interfacial Re in the Mo(110)/Si3N4(0001) coincidence interface (beta polymorph of Si3N4) (solute on an Mo site, 1.2 Å from the interface, 1.05 nm²/solute, 15:2 matched surface cells, rotated 19.5°, Si3N4 strained by 3.6%/1.5%) was studied in r²SCAN (remark: not checked against measurements; an idealized interface, with no sites tried inside the Si3N4), where its ΔE_seg (bulk Mo substitutional reference, negative = exothermic segregation) equals -0.45 eV.
Within r²SCAN, Nb segregated at the Σ5 (310)[001] symmetric tilt grain boundary in bcc Mo (replacing molybdenum 2.1 Å from the grain-boundary plane, one solute atom for every 0.78 nm²) (remark: this method missed its lab check) is found to have a ΔE_seg (bulk Mo substitutional reference, negative = exothermic segregation) of 0.09 eV.
Within GGA-PBEsol, Si at the Mo(110)/Ru(0001) coincidence interface (1 solute per 1.05 nm², 15:16 surface unit cell match, twist angle 24.7°, Ru strain 3% and 0.9%) (remark: not checked against measurements; an idealized interface, with no sites tried inside the Ru) is found to have a min E_seg vs. substitutional solute in bulk Mo (E_seg < 0: segregation favored) of -0.54 eV.
Al at the coincidence interface of Mo(110) with Ti-terminated TiN(111) (one solute atom per 0.98 nm², matched at 14:13 surface cells, rotated by 0.8°, TiN strained by 0.2% and -2.7%) was studied in RPBE (remark: not checked against measurements; an idealized interface, with no sites tried inside the TiN), where its min E_seg vs. substitutional solute in bulk Mo (E_seg < 0: segregation favored) equals -0.12 eV.
silicon at the coincidence-lattice interface between Mo(110) and bcc Ta(110) (substituting on the most compressed Mo site, one solute atom per 0.63 nm², matched at 9:8 surface cells, rotated by 19.5°, Ta strained by 1.1% and 1.1%) was studied in r²SCAN (remark: not checked against measurements; an idealized interface, with no sites tried inside the Ta; an atom of the conductor has entered the other material), where its ΔE_seg (bulk Mo substitutional reference, negative = exothermic segregation) equals 0.03 eV.
Within r²SCAN, Cu at the coincidence interface of Mo(110) with O-terminated α-quartz SiO2(0001) (substituting on the most open Mo site, one solute atom per 1.19 nm², matched at 17:6 surface cells, rotated by 4.7°, SiO2 strained by -0.9% and -4.3%) (remark: not checked against measurements; an idealized interface, with no sites tried inside the SiO2; the partner has distorted) is found to have a ΔE_seg (bulk Mo substitutional reference, negative = exothermic segregation) of 0.07 eV.
Mn at the Mo(110)/α-Al2O3(0001) coincidence interface with Al-terminated α-Al2O3 (one solute per 0.77 nm² of interface, lattice-matched at 11:4 surface cells with a 7.1° twist, mismatch strain of 2.4% and -3.9% taken up by Al2O3) was studied in r²SCAN (remark: not checked against measurements; an idealized interface, with no sites tried inside the Al2O3; the cell's two interfaces act on each other across the thin layer), where its min E_seg vs. substitutional solute in bulk Mo (E_seg < 0: segregation favored) equals -0.89 eV.